DFT results

* Ta2Nb2V3C7 (R-3m): GGA-PBEsol compression modulus 323 GPa
* monoclinic ordered Ge₁.₅Si₂.₅C₃ (Cm): TASK N(E) within ~0.4 eV of EF 0.103 states/eV per atom
* TiPd₂, slab model of the (001) surface, slab thickness of about 9 Å: optB88-vdW calculated bandgap 0.0 eV
* Ca9Ag18Cd2Ga16 (I4mm), close pair: WC (remark: doubtful: it includes the strain energy of another functional's geometry) pair interaction energy (negative = attractive) -0.050 eV
* zinc-blende InSb (F-43m), Pt substituting for In, 1 in 16: r²SCAN unit cell dimension a 6.514 Å, mean dopant-site bond length (CN = 4) 2.585 Å, relative variation of the volume per atom -1.940 %
* orthorhombic SiC (Amm2), (010) surface, 6.3 Å slab: PBEsol+D3 (remark: doubtful: it includes the strain energy of another functional's geometry) surface energy per unit area 2.8 J m-2 [measured: SiC (hexagonal, P63mc): mean surface energy 3 J/m²]
* rutile SnO2 (P42/mnm), Ru substituting for Sn, 1 in 8: LDA+U calculated largest spacing between adjacent energy levels near the Fermi level 0.297 eV, calculated HOMO-LUMO energy gap ΔEHL 0.297 eV [measured: undoped SnO2 (P42/mnm): band gap 3.5 eV (approximate)]
* rhombohedral AgCuZn₂ (R-3m): MACE-MPA-0 (machine-learned potential) V/N 15 Å^3/atom
* monoclinic ZrGa₂Al₃ (C2/c), (001) surface, 3.9 Å slab: HSE work function φ 4.4 eV
* orthorhombic La₂ScRh₄Si₃ (C222), copper at the rhodium position (CuRh) (site 2 of 3), substitution level 1/12: HSE03 N(E) within ~0.4 eV of EF 0.493 states/eV per atom
* tetragonal CaCu₄P₂ (P4₂/mnm), (001) surface, 3.7 Å slab: BLYP (remark: doubtful: it includes the strain energy of another functional's geometry) surface energy per unit area 0.8 J m-2
* CsRb3Au4 (R-3m), (10-10) surface, 8.3 Å film: HSE electron affinity χ 2.2 eV
* hexagonal LuAuSi (P-6m2), (11-20) surface, 8.5 Å slab: PET-MAD-S 1.6 (machine-learned potential) (remark: doubtful) surface energy per unit area 1.5 J m-2
* monoclinic Ca₂HgBr₆ (C2/m), 2D slab, 2L: r2SCAN+D3(BJ) VBM depth below vacuum 7.5 eV
* Sr3NiAg (C2/m): MACE-MPA-0 (machine-learned potential) formation energy from the elements -0.1 eV per atom
* trigonal Hf₂CrN₃ (P-3m1), iron at the chromium position (FeCr), substitution level 1/8: r²SCAN N(E) within ~0.4 eV of EF 0.265 states/eV per atom, DOS spin polarization near EF -29.06 %, total magnetic moment per cell 18.23 Bohr magnetons, largest atomic spin magnetic moment 3.184 Bohr magnetons